DFT results

According to WC, a two-dimensional (2D) nanosheet of TaNbW2S8 (remark: doubtful: it includes the strain energy of another functional's geometry) has an alloy formation energy referenced to the corresponding NbWS4 and TaWS4 sheets of -0.354 meV atom⁻¹.